Relaxed structures from a DFT study of an O dangling bond (backed by one Si) near the interface of SiO2 on Si(001) (model 3)

They can include metastable forms and reference structures, such as a clean host or a free molecule. Learned potentials proposed many of the starting structures, and made any amorphous part.

A reaction's end (H6O69Si133), relaxed in HSE06:
208
Lattice="10.8886 0 0 0 10.8886 0 0.5359 0.1607 30.0152" pbc="T T T"
O 2.827 8.184 0.18
O 8.323 2.706 0.276
Si 4.414 4.115 0.644
Si 1.673 7.093 0.627
Si 3.944 9.307 0.65
Si 1.299 1.276 0.731
Si 7.255 1.561 0.791
Si 7.471 7.378 0.802
Si 9.159 9.103 0.767
Si 9.44 3.772 0.856
Si 2.838 5.412 1.87
Si 2.834 0.022 1.99
Si 8.334 5.516 1.996
Si 0.104 8.201 1.987
Si 5.59 8.207 1.965
Si 5.68 2.769 2.068
Si 8.309 10.844 2.113
Si 0.056 2.611 2.188
Si 4.233 1.382 3.34
Si 1.501 4.083 3.332
Si 4.234 6.762 3.283
Si 6.988 4.16 3.414
Si 9.727 6.788 3.395
Si 1.464 9.56 3.367
Si 6.851 9.565 3.425
Si 9.64 1.265 3.533
Si 2.864 2.735 4.703
Si 0.176 5.429 4.747
Si 5.567 5.466 4.737
Si 2.862 8.149 4.651
Si 8.289 8.165 4.701
Si 5.54 0.041 4.775
Si 8.3 2.735 4.769
Si 0.152 10.844 4.828
Si 1.51 1.374 6.099
Si 6.922 1.392 6.118
Si 4.216 4.092 6.085
Si 9.689 4.074 6.104
Si 1.529 6.811 6.076
Si 6.938 6.822 6.091
Si 4.183 9.517 6.071
Si 9.636 9.493 6.119
Si 8.306 5.44 7.431
Si 0.137 8.142 7.439
Si 5.566 8.185 7.441
Si 2.845 10.883 7.445
Si 0.145 2.715 7.469
Si 5.569 2.747 7.459
Si 2.869 5.455 7.454
Si 8.291 10.897 7.456
Si 4.205 1.372 8.785
Si 9.656 1.36 8.83
Si 1.51 4.08 8.808
Si 6.949 4.094 8.811
Si 4.225 6.82 8.823
Si 9.673 6.783 8.794
Si 1.476 9.523 8.799
Si 6.915 9.549 8.809
Si 8.291 8.151 10.114
Si 2.875 2.726 10.165
Si 8.291 2.73 10.188
Si 11.029 5.424 10.154
Si 5.6 5.454 10.17
Si 2.842 8.184 10.171
Si 5.55 10.931 10.153
Si 11.019 10.874 10.173
Si 1.518 1.352 11.508
Si 6.878 1.397 11.542
Si 4.247 4.088 11.528
Si 9.676 4.089 11.537
Si 1.502 6.773 11.513
Si 6.963 6.815 11.524
Si 9.625 9.494 11.484
Si 4.189 9.588 11.515
Si 11.059 2.708 12.845
Si 10.959 8.09 12.822
Si 5.578 8.221 12.802
Si 8.216 10.839 12.799
Si 2.911 5.45 12.879
Si 8.321 5.454 12.908
Si 2.85 10.924 12.938
Si 5.562 2.774 12.977
Si 9.601 1.313 14.051
Si 1.431 9.439 14.119
Si 1.561 4.054 14.208
Si 4.28 6.892 14.192
Si 6.883 9.523 14.241
Si 6.966 4.163 14.329
Si 9.657 6.794 14.316
Si 4.199 1.41 14.369
Si 10.877 10.751 15.373
Si 8.377 2.676 15.505
Si 2.817 8.175 15.506
Si 11.102 5.392 15.562
Si 5.762 5.761 15.639
Si 8.247 8.186 15.629
Si 3.037 2.973 15.742
Si 5.581 10.902 15.659
O 1.047 0.869 16.112
Si 10.106 3.652 16.75
Si 4.21 4.629 16.847
Si 7.265 1.156 16.901
Si 1.786 6.561 16.868
Si 4.007 9.629 16.876
Si 9.389 9.753 16.879
Si 0.811 2.015 17.23
O 2.326 2.607 17.227
Si 6.904 7.128 17.251
O 3.007 5.608 17.401
O 8.341 10.91 17.407
H 3.097 10.563 17.593
O 5.012 4.011 18.119
H 9.691 4.047 18.107
O 6.748 2.007 18.194
O 1.057 7.203 18.172
O 9.983 8.989 18.201
Si 5.373 8.538 18.381
O 11.182 1.257 18.56
Si 6.302 3.407 18.866
O 7.545 4.456 18.899
O 9.549 6.443 18.943
Si 10.609 7.678 18.929
Si 7.978 6.018 19.127
O 5.981 9.817 19.235
O 4.77 7.52 19.528
Si 10.909 1.245 20.146
O 5.827 3.117 20.365
O 11.044 8.132 20.417
O 9.323 1.179 20.517
O 0.656 2.601 20.714
O 7.72 6.305 20.718
Si 5.651 10.396 20.716
O 0.693 10.774 20.731
O 4.666 0.783 20.751
O 3.248 2.942 21.022
Si 4.569 7.665 21.134
Si 4.715 2.331 21.223
O 1.598 4.954 21.428
Si 10.932 9.433 21.369
O 7.038 10.878 21.362
O 3.05 7.248 21.483
O 4.916 9.2 21.534
Si 8.593 0.236 21.625
Si 1.784 3.336 21.591
O 9.352 9.698 21.62
O 5.535 6.695 21.98
Si 7.022 6.105 22.172
Si 2.339 6.071 22.33
O 6.972 4.55 22.637
O 5.22 2.506 22.751
O 0.781 9.162 22.769
O 8.746 0.921 23.069
O 1.538 2.817 23.096
O 3.48 5.253 23.132
O 1.354 6.706 23.432
O 7.744 6.94 23.358
Si 6.202 3.483 23.592
H 1.982 3.236 23.837
Si 0.673 8.072 23.951
O 10.034 7.749 24.272
O 7.215 2.55 24.43
Si 8.094 1.196 24.51
O 5.329 4.322 24.666
Si 3.926 5.106 24.664
Si 8.597 7.214 24.705
O 7.185 10.804 24.95
O 2.742 4.212 25.329
O 4.075 6.554 25.344
O 1.374 8.642 25.27
O 9.322 1.442 25.529
O 8.745 5.82 25.532
O 7.953 8.362 25.659
O 5.443 8.819 25.751
Si 6.886 9.549 25.939
H 2.849 10.599 25.888
O 0.767 2.682 26.181
Si 4.548 7.646 26.44
Si 2.151 9.434 26.441
Si 2.042 3.562 26.631
Si 10.161 2.23 26.653
O 9.367 3.609 26.994
Si 8.985 5.188 27.002
O 3.242 8.379 27.056
O 3.138 2.619 27.344
O 5.322 4.136 27.437
O 6.93 10.17 27.443
O 1.635 4.765 27.616
O 5.397 6.818 27.554
O 1.095 9.948 27.557
O 10.199 6.019 27.711
O 5.378 1.434 27.771
O 7.616 5.37 27.835
O 10.352 1.175 27.875
Si 4.584 2.814 28.03
Si 6.036 5.436 28.114
Si 6.161 0.218 28.515
Si 0.586 5.517 28.581
Si 11.032 10.762 28.579
O 9.934 9.74 29.207
O 1.391 6.706 29.319
O 5.113 10.181 29.332
H 7.724 7.291 29.386
O 7.22 0.917 29.506
O 4.417 3.122 29.612
O 10.908 4.448 29.64
O 5.783 5.347 29.719
H 2.39 2.38 29.776
O 0.974 0.348 29.876

A reaction's end (H6O69Si133), relaxed in HSE06:
208
Lattice="10.8886 0 0 0 10.8886 0 0.5359 0.1607 30.0152" pbc="T T T"
O 2.825 8.192 0.181
O 8.307 2.714 0.3
Si 4.413 4.113 0.616
Si 1.671 7.098 0.623
Si 3.945 9.314 0.646
Si 1.3 1.285 0.721
Si 7.249 1.562 0.815
Si 7.469 7.384 0.81
Si 9.162 9.107 0.77
Si 9.409 3.787 0.891
Si 2.839 5.411 1.856
Si 2.832 0.03 1.987
Si 8.31 5.525 2.027
Si 0.102 8.201 1.99
Si 5.586 8.212 1.968
Si 5.665 2.775 2.069
Si 8.311 10.844 2.125
Si 0.049 2.612 2.185
Si 4.225 1.386 3.343
Si 1.498 4.085 3.325
Si 4.227 6.762 3.279
Si 6.965 4.163 3.429
Si 9.722 6.794 3.405
Si 1.461 9.565 3.364
Si 6.848 9.567 3.43
Si 9.639 1.269 3.539
Si 2.857 8.151 4.648
Si 2.856 2.739 4.704
Si 0.174 5.429 4.746
Si 5.551 5.472 4.747
Si 8.284 8.169 4.709
Si 5.535 0.045 4.776
Si 8.292 2.738 4.771
Si 0.15 10.845 4.832
Si 1.506 1.377 6.102
Si 6.917 1.393 6.121
Si 4.204 4.095 6.091
Si 9.684 4.077 6.104
Si 1.524 6.814 6.076
Si 6.931 6.824 6.095
Si 4.177 9.519 6.07
Si 9.632 9.498 6.124
Si 8.301 5.442 7.432
Si 11.02 8.143 7.44
Si 5.56 8.187 7.443
Si 2.841 10.884 7.445
Si 0.138 2.716 7.47
Si 5.562 2.749 7.461
Si 2.86 5.457 7.458
Si 8.286 10.9 7.459
Si 4.199 1.373 8.786
Si 9.65 1.362 8.832
Si 1.502 4.081 8.81
Si 6.944 4.095 8.812
Si 4.219 6.822 8.825
Si 9.666 6.785 8.795
Si 1.471 9.524 8.799
Si 6.909 9.551 8.811
Si 8.284 8.152 10.116
Si 2.868 2.726 10.166
Si 8.285 2.731 10.189
Si 11.021 5.426 10.155
Si 5.594 5.456 10.17
Si 2.836 8.185 10.171
Si 5.544 10.932 10.154
Si 11.014 10.875 10.173
Si 1.513 1.352 11.51
Si 6.873 1.398 11.542
Si 4.242 4.089 11.528
Si 9.669 4.09 11.537
Si 1.496 6.773 11.512
Si 6.956 6.816 11.527
Si 9.62 9.495 11.485
Si 4.184 9.589 11.514
Si 11.052 2.71 12.843
Si 10.954 8.089 12.82
Si 5.569 8.222 12.804
Si 8.21 10.839 12.799
Si 2.905 5.452 12.879
Si 8.314 5.452 12.909
Si 2.846 10.922 12.939
Si 5.556 2.774 12.976
Si 9.594 1.317 14.049
Si 1.426 9.435 14.118
Si 1.556 4.054 14.205
Si 4.271 6.893 14.196
Si 6.877 9.522 14.241
Si 6.958 4.161 14.33
Si 9.652 6.794 14.314
Si 4.196 1.409 14.368
Si 10.874 10.755 15.362
Si 8.369 2.674 15.508
Si 2.809 8.177 15.518
Si 11.095 5.391 15.559
Si 5.755 5.761 15.639
Si 8.242 8.184 15.627
Si 3.03 2.971 15.736
Si 5.579 10.904 15.66
O 1.049 0.868 16.105
Si 10.102 3.648 16.747
Si 4.207 4.621 16.841
Si 7.264 1.151 16.908
Si 1.782 6.55 16.871
Si 4.005 9.634 16.878
Si 9.39 9.754 16.866
Si 0.808 2.01 17.224
O 2.321 2.61 17.225
Si 6.903 7.122 17.249
O 2.997 5.59 17.416
O 8.343 10.903 17.41
H 3.1 10.564 17.606
O 5.008 4.001 18.113
H 9.696 4.043 18.109
O 6.748 1.999 18.203
O 1.063 7.137 18.217
O 10.012 8.98 18.174
Si 5.377 8.536 18.37
O 11.178 1.253 18.552
Si 6.295 3.4 18.869
O 7.54 4.45 18.894
O 9.545 6.439 18.949
Si 10.604 7.675 18.925
Si 7.97 6.011 19.131
O 6.002 9.803 19.226
O 4.76 7.522 19.518
Si 10.935 1.25 20.144
O 5.813 3.125 20.366
H 1.66 5.221 20.393
O 11.047 8.127 20.412
O 9.352 1.196 20.525
O 4.684 0.771 20.731
O 0.723 2.598 20.688
O 7.725 6.292 20.723
Si 5.678 10.395 20.704
O 0.712 10.768 20.718
O 3.258 2.91 21.073
Si 4.594 7.672 21.126
Si 4.733 2.309 21.242
O 1.677 4.986 21.329
O 7.063 10.888 21.337
Si 10.942 9.436 21.364
O 3.061 7.261 21.476
O 4.951 9.198 21.531
Si 8.613 0.249 21.625
O 9.366 9.706 21.608
Si 1.803 3.162 21.763
O 5.537 6.678 21.959
Si 7.023 6.089 22.178
Si 2.396 6.116 22.388
O 6.973 4.538 22.64
O 5.287 2.449 22.751
O 0.792 9.153 22.76
O 8.756 0.923 23.069
O 3.504 5.263 23.13
O 1.547 3.062 23.252
O 1.321 6.694 23.404
O 7.729 6.938 23.361
Si 6.221 3.459 23.604
Si 0.655 8.072 23.948
O 10.016 7.75 24.245
Si 8.131 1.203 24.523
O 7.254 2.558 24.451
O 5.32 4.282 24.658
Si 3.95 5.123 24.676
Si 8.589 7.205 24.708
O 7.225 10.811 24.968
O 4.209 6.618 25.233
O 1.366 8.616 25.265
O 9.369 1.435 25.524
O 2.774 4.417 25.478
O 8.748 5.811 25.523
O 7.959 8.355 25.666
O 5.46 8.875 25.788
H 2.853 10.569 25.878
Si 6.919 9.565 25.961
O 0.797 2.692 26.201
Si 4.586 7.654 26.413
Si 2.158 9.406 26.437
Si 10.201 2.233 26.648
Si 2.071 3.573 26.635
O 9.373 3.595 26.992
Si 9.011 5.177 26.993
O 3.247 8.334 27.024
O 3.192 2.599 27.281
O 5.386 4.12 27.424
O 5.417 6.805 27.527
O 6.987 10.172 27.469
O 1.105 9.918 27.558
O 1.655 4.668 27.748
O 10.248 6.003 27.665
O 5.419 1.425 27.767
O 7.655 5.387 27.844
O 10.373 1.165 27.869
Si 4.616 2.807 27.998
Si 6.068 5.433 28.101
Si 6.185 0.213 28.524
Si 0.593 5.508 28.6
Si 11.048 10.753 28.572
O 9.946 9.742 29.214
O 1.389 6.722 29.316
O 5.123 10.172 29.325
H 7.727 7.288 29.396
O 7.223 0.906 29.539
O 4.426 3.123 29.58
O 10.846 4.515 29.689
O 5.793 5.349 29.705
H 2.391 2.398 29.774
O 0.999 0.341 29.866
